DFT results

According to r²SCAN+rVV10, Ga substituting for Si in YbOs2Si2 (I4/mmm) (1 in 10) (remark: doubtful: it includes the strain energy of another functional's geometry) has a substitution energy E_sub of 1.23 eV.

According to r2SCAN, Hg6ZnCd5Se4Te8 (Fmm2) has a mean atomic volume of 32.6 Å³ per atom.

According to r2SCAN, LaMo6Se8 (R-3) has an a of 9.576 Å and a c of 12.07 Å. Experimentally, it has a = 9.52, c = 12 Å (rhombohedral, hexagonal axes).

According to r2SCAN, lutetium replacing strontium in Sr2IrNiO6 (I4/m) (on 1 of 8 sublattice sites) (remark: doubtful) has a total magnetization of the cell of 19 μ_B.

At the PBEsol level, zinc replacing silicon (site 1 of 3) in orthorhombic BaSi2 (on 1 of 32 sublattice sites) shows a substitution energy E_sub of 1.11 eV.

According to HISS, a (110) slab of Hf2Au3Cu (P4mm) (thickness t = 4.9 Å) (remark: doubtful: it includes the strain energy of another functional's geometry) has a surface energy γ of 1.28 J m⁻².

According to r2SCAN, ordered MgS0.5Te0.5 (I-42d) has a mean atomic volume of 27.7 Å³ per atom.

According to r2SCAN, a (110) slab of half-Heusler NaCdAs (thickness t = 18.4 Å) has a surface energy γ of 0.41 J m⁻².